Simulation summary

PBEsol run on Cs3RbTl2In2Te4 [Pm] finished: incompressibility = 15 GPa
LDA run on NiSn2 [Fm-3m] finished: incompressibility = 103 GPa
PET-OMAD-S (machine-learned potential) run on MgPtGa3 [I4mm] finished: incompressibility = 82 GPa
MACE-MPA-0 (machine-learned potential) run on La2InCu [Fm-3m] finished: incompressibility = 48 GPa
PET-MAD-S 1.6 (machine-learned potential) run on CdAt3 [C2] finished: incompressibility = 8 GPa
MACE-MPA-0 (machine-learned potential) run on Mn4SSe3 [Cm] (remark: not the ground state) finished: incompressibility = 38 GPa
PBEsol run on InGa2Al2P5 [Imm2] finished: incompressibility = 81 GPa
PBEsol run on BaCd2AgZn [I4mm] finished: incompressibility = 48 GPa